{"compound": "SrCaTe4", "space_group": "P4/nbm, tetragonal", "method": "r2SCAN+rVV10", "in-plane (ab) hole effective mass [mₑ]": 0.25, "hole effective mass along [001] [mₑ]": 1.5}